{"formula": "Na9Ti3AlAs8", "sg": "P1", "xc": "r2SCAN+rVV10", "density [g cm⁻³]": 3.18, "energy relative to the most stable decomposition products [meV atom⁻¹]": 56, "atomization energy per atom [eV per atom]": 3.22}